Computed values

rev-vdW-DF2//r2SCAN+rVV10 predicts that the reaction GeH3Cl(g) → GeH3* + Cl* (dissociative adsorption) at the two atoms of one dimer (bare Si and bare Si) on otherwise Cl-covered Si(001)-2×1 (2.36 nm² cell) (remark: not checked against measurements) has an adsorption energy prior to reaction (negative values indicate binding) of -0.89 eV and an E(product) − E(separated reactants) of -2.62 eV. HSE06-D3(BJ)//r2SCAN+rVV10 predicts that the etch step (*O)3SiF + CHF3(g) → (*O)2SiF2 + *OCHF2 (CHF3 breaking the Si-O back bond) on amorphous SiO2 with 4.1 OH per nm² (at the Si that starts bonded to F at 1.58, O at 1.60, O at 1.61 and O at 1.63 Å, whose 1.63 Å bond breaks, 1.45 nm² cell) (remark: not checked against measurements; one patch of a glass that a learned potential made; one site of one small amorphous model; the reference surface relaxed to a lower form; the surface is metastable, as it has a lower form) has a pre-reaction adsorption energy (negative = favorable) of -0.27 eV and an energy change on forming the product from the separated reactants of -1.33 eV. r2SCAN+rVV10 gives the etch step F2(g) → F (on a further Ge) + F (on its neighbour Ge and a further Ge), with the surface's Ge-Ge parted (the first reaction of F2 near the Si-Ge back bond of (*Ge)(*Si)SiF2; once the site has reacted with 1 F2) on Si0.5Ge0.5(100)-(2×1), with one F on each dimer atom (at a site where one Si atom starts bonded to F at 1.59, F at 1.59, Si at 2.34, Ge at 2.38 Å, 1.22 nm² cell) (remark: not checked against measurements; one random arrangement of the alloy) a pre-reaction adsorption energy, negative for a bound state of -0.23 eV and an energy of the product relative to the separated reactants of -4.73 eV.